Computed values

PBEsol ΔSCF on HSE06 geometries run on ZrO2 on SiO2 (both amorphous), Zr atom (bonded to 7 O at 1.97 to 2.55 Å; 2.8 Å from the defect's centre; 2.9 Å into the amorphous ZrO2 from the interface) at interstitial H (charge +1; 4.6 Å into the amorphous ZrO2 from the interface) in a stack (remark: atoms' shifts narrowly missed their lab check; one small model of the interface) finished: core-level shift (CLS) of Zr 3d from its mean binding energy inside the pristine (defect-free) amorphous ZrO2 = 0.12 eV, initial-state contribution to the Zr 3d core-level shift relative to the mean line position inside defect-free amorphous ZrO2 = 0.06 eV, screening contribution to the Zr 3d binding-energy shift with respect to the average inside the a-ZrO2 without the defect = 0.06 eV
r2SCAN ΔSCF run on monoclinic ZrO2 (space group P21/c), beryllium dopant on a zirconium site (Be(Zr)), charge 0, atom: Zr with 7 O at 2.04 to 2.29 Å and 1 Be at 2.79 Å, 2.8 Å from the defect (remark: such values missed their lab check, which had only other elements; metastable, as the same atoms form a lower defect) finished: change in zirconium 3d binding energy from its perfect-crystal value = -0.04 eV, Zr 3d initial-state CLS vs. defect-free bulk = -0.06 eV, screening contribution to the Zr 3d binding-energy shift with respect to the pristine crystal = 0.02 eV